Calculated properties

* AgBiPtS3 (space group P212121): DFT (r2SCAN) shortest Pt–S bond length 2.31 Å, shortest Ag–S bond length 2.48 Å, shortest Bi–S bond length 2.62 Å
* Rb5KCl6 (space group C2/m): r2SCAN+rVV10 atomic volume 34 A^3/atom
* Ni6Sr3Sb4As2 (space group Immm, #71): DFT (r2SCAN) visible light transmission (VLT) through a 10 nm film 42 %, spectral width of the hyperbolic regime 0.00 eV, average interband dielectric loss factor ε″ over the 800–2500 nm band 23
* AuGdSrSe3 (space group Cmcm, #63): r2SCAN+rVV10 shortest Au–Se bond length 2.58 Å, shortest Gd–Se bond length 2.93 Å, shortest Sr–Se bond length 3.10 Å
* NiSrSb (space group C2/m, #12): r2SCAN+rVV10 magnitude of CQ(Ni) 8.91 MHz, highest zero-field quadrupole resonance frequency of the Ni nuclei 4.72 MHz, zz component of the Sb electric-field-gradient tensor in its principal axis system 7.23 ×10²¹ V/m², EFG asymmetry (Sb) 0.03, magnitude of CQ(Sb) 94.9 MHz, highest zero-field quadrupole resonance frequency of the Sb nuclei 28.5 MHz
* chromium vanadate (space group Pmn2_1, #31): hybrid DFT (HSE06) largest magnitude of the magnetisation integrated over one Cr-centred atomic sphere 2.40 μB, largest magnitude of the magnetisation integrated over one V-centred atomic sphere 0.16 μB; vs measured: CrVO4 (Cmcm): ordered moment 2.1 μB (for Cr, 4.2 K)
* Sn3GaIr2Sr2 (space group Cm, #8): DFT (r2SCAN) ρ × λ (worst axis) 26.7 ×10⁻¹⁶ Ω m²
* GaZnAgSc (space group F-43m, #216): DFT (r2SCAN) λ at the reflectance dip 420 nm, reflectivity at the bottom of the spectral dip 42 %
* D022 Ga3Nb: DFT (r2SCAN) λ at the reflectance dip 550 nm, reflectivity at the bottom of the spectral dip 51 %
* Al2Ir2Sc (space group P4/mbm, #127): DFT (r2SCAN) magnitude of the spin contribution to the scandium magnetic moment in the presence of SOC 0.22 μB, total spin moment (SOC included) 0.30 μB per formula unit
* Sc2InAlC (space group P4/mmm): DFT (r2SCAN) λ at the reflectance dip 400 nm, reflectivity at the bottom of the spectral dip 49 %
* hafnium indium carbide MAX phase: DFT (r2SCAN) real dielectric function ε1(633 nm) 4.0, dielectric loss factor ε″ at 633 nm wavelength 17
* Ni4Fe2Y3 (space group C2/m, #12): DFT (r2SCAN) shortest Fe–Ni bond length 2.37 Å, shortest Y–Ni bond length 2.76 Å
* HgCeCsBr6 (space group P312, #149): r2SCAN+rVV10 average net Bader charge per Cs atom 0.87 e, average net Bader charge per Ce atom 1.99 e, average net Bader charge per Hg atom 0.80 e, average net Bader charge per Br atom -0.61 e
* Sn2Ba6N (space group P2_1/c, #14): r2SCAN shifted to the HSE06 gap computed absorption edge offset above Eg 0.09 eV, direct absorption onset at α = 10 μm⁻¹ 1.07 eV, direct optical absorption coefficient α at λ = 589 nm 48 per μm, ideal solar cell efficiency for a 0.5 μm thick absorber with direct absorption only 10.6 %
* PtCu2Y2Ra3O10 (space group C2/m, #12): DFT (r2SCAN) me* 32.00 mₑ